Computed values

We ran RPBE on r2SCAN geometries on amorphous Ta$_{4}$N with one Ta atom replaced by Ga (average over sites) (remark: not checked against measurements; a learned potential made the glass; sites were chosen for an easy hop of the host's atom) and found that its binding energy of the solute–V_Ta pair at neighbouring sites (positive = bound) is 0.03 eV, its jump barrier into an adjacent tantalum vacancy is 0.41 eV and its activation energy offset from tantalum self-diffusion by vacancy hopping (migration energy difference minus vacancy binding energy) is -0.40 eV. When an O atom (bonded to 2 In and 1 Ga at 1.84 to 2.27 Å) in amorphous indium-gallium oxide (1:2 In:Ga) (sample 7, generated by quenching, no defect introduced) is calculated with LAK on r2SCAN geometries (remark: such values missed their lab check; a learned potential made the glass), the nuclear quadrupole coupling constant C_Q of ¹⁷O is 4.57 MHz.